Task: estimate the HSE06@PBE result for NaBaZrBiO6 (F-43m, #216) ((001) in-plane biaxial strain of +1.2%).
Answer: calculated lowest direct bandgap 2.664 eV

Q: What does BLYP give for a freestanding sheet of As2SeS2 (remark: doubtful)?
A: The harmonic mean of the directional hole effective masses is 1.222 m₀.

Task: estimate the rVV10 result for Ti2PtPdSi4 (Pm, #6) ((100) in-plane biaxial strain of -3.6%).
Answer: mean density of states in a window of roughly ±0.2 eV centred on EF 0.572 states/eV per atom, E_strained − E_unstrained 12.06 meV/atom and direction-averaged in-plane stress σip (positive for tension) -3.121 GPa

Task: estimate the DFT (PBEsol) result for SrCaRu2O6 (I-42m, #121) (P = 8 GPa).
Answer: unit cell dimension a 5.344 Å, cell length c 7.785 Å, D_calc 6.361 g cm⁻³, average nearest-neighbor distance ⟨dNN⟩ 2.040 Å, minimum distance from O to its nearest neighbors 1.946 Å and longest O bond length in the first coordination shell 1.950 Å